First-principles data

We ran r2SCAN on a (10-12) slab of Mo2SiC (P63/mmc) and found that its work function is 4.04 eV.
When a (11-20) slab of Pt2SnSb (P-6m2) is calculated with r2SCAN, the work function is 4.80 eV.
We ran r2SCAN on a (10-10) slab of ScTaGe (P-62m) and found that its work function is 3.42 eV.
When the (100) surface of CaFe4Pt2 (P42/mnm) is calculated with r2SCAN, the work function is 2.91 eV.